MgMnBi2S4Cl2 [C2/m]
functional: DD-RSH-CAM
remark: not the ground state
calculated widest gap near the Fermi level: 2.717 eV
calculated gap between filled and empty levels: 2.717 eV
largest spin moment on one atom: 4.630 μB

C3FeLa3 [Cmcm, #63], (001) facet, 10.9 Å film
functional: HSE12s
calculated band gap: 0.00 eV

Mg2ScZn [F-43m, #216], neutral vacant scandium site, 32-atom cell, from the pure elements
functional: LDA
remark: doubtful
defect formation energy: -0.09 eV

BaLa4 [I4/mmm, #139], (101) facet, 3.7 Å film
functional: r²SCAN+SOC
calculated band gap: 0.00 eV